First-principles data

[HSE06 hybrid DFT] TaNiSi (space group R-3m, rhombohedral), (10-11) slab, film 9.9 angstroms in thickness: mean density of states in a window of roughly ±0.2 eV centred on E_F = 0.475 states/eV per atom